First-principles data

Crystal; Case; Method; Remark; Result
amorphous oxide with a metal composition of In:Ga:Zn = 4:1:1; 102 O atoms, quenched sample no. 5, free of defects; HSE06 on r²SCAN geometries; "such values missed their lab check; a learned potential made the glass"; "absolute oxygen-17 quadrupolar coupling C_Q averaged over all oxygen atoms 3.31 MHz; average absolute nuclear quadrupole coupling constant (C_Q) of ¹⁷O for the 37 sites with 3-fold metal coordination 4.82 MHz; average absolute nuclear quadrupole coupling constant (C_Q) of ¹⁷O for the 61 sites with 4-fold metal coordination 2.50 MHz; average absolute nuclear quadrupole coupling constant (C_Q) of ¹⁷O for the 4 sites with 5-fold metal coordination 1.74 MHz"
amorphous In-Ga oxide (In:Ga = 2:1); 108 O atoms, defect-free, quenched sample 5; r2SCAN meta-GGA; "such values missed their lab check; a learned potential made the glass"; "absolute oxygen-17 quadrupolar coupling C_Q averaged over all oxygen atoms 3.42 MHz; average absolute nuclear quadrupole coupling constant (C_Q) of ¹⁷O for the 47 sites with 3-fold metal coordination 4.77 MHz; average absolute nuclear quadrupole coupling constant (C_Q) of ¹⁷O for the 61 sites with 4-fold metal coordination 2.38 MHz"
amorphous ternary oxide containing gallium and zinc in a mole ratio of 1 to 5; 78 O atoms, quenched sample no. 3, free of defects; r2SCAN meta-GGA; "such values missed their lab check; a learned potential made the glass"; "absolute oxygen-17 quadrupolar coupling C_Q averaged over all oxygen atoms 2.94 MHz; average absolute nuclear quadrupole coupling constant (C_Q) of ¹⁷O for the 16 sites with 3-fold metal coordination 4.57 MHz; average absolute nuclear quadrupole coupling constant (C_Q) of ¹⁷O for the 60 sites with 4-fold metal coordination 2.51 MHz"